Calculated properties

* gaseous Ag(CO), name: carbonylsilver: binary-encounter-Bethe (BEB) theory on Hartree-Fock orbitals with an ωB97M-V threshold (remark: not checked against measurements; Hartree-Fock's electronic state may differ from DFT's) electron-impact total ionization cross section (TICS) at 50 eV 7.27 Å², electron-impact total ionization cross section (TICS) at 70 eV 7.76 Å², electron-impact total ionization cross section (TICS) at 100 eV 7.74 Å², electron-impact total ionization cross section (TICS) at 200 eV 6.55 Å², electron-impact total ionization cross section (TICS) at 500 eV 4.12 Å², electron-impact total ionization cross section (TICS) at 1000 eV 2.58 Å²
* Mo-doped polar orthorhombic (Pca2_1) ZrO$_{2}$ with Mo on 6.25% of the cation sites and compensating vacancies on 3.12% of the cation sites, fully relaxed at zero stress, one Zr$_{29}$Mo$_{2}$O$_{64}$ special quasirandom structure, uniform switching path that exchanges the polar and spacer layers: r²SCAN+rVV10 (remark: the band's highest image may be no saddle; another path to the same state is lower) V$_{TS}$ per cation 36.72 Å3, computed electronic band gap (at the transition state) 2.44 eV